Computed values

PBEsol+SOC gives CdPd2Cu (Fm-3m) (on the lattice of ZnPd2Cu) a theoretical VBM–CBM gap of 0.00 eV.
SCAN+rVV10 predicts that GaInO3 (R3c, rhombohedral) (+1.5% biaxial strain in the (0001) plane) has a theoretical VBM–CBM gap of 2.11 eV. Measurements on unstrained GaInO3 (β-Ga2O3 type, C2/m) find a band gap of 3.3 eV (approximate).
HISS predicts that Mo3TaTi2 (Cmmm, orthorhombic) has a theoretical VBM–CBM gap of 0.00 eV.
DFT-HSE06 gives In6P3SbAs2 (C2/m, monoclinic) a theoretical VBM–CBM gap of 0.00 eV.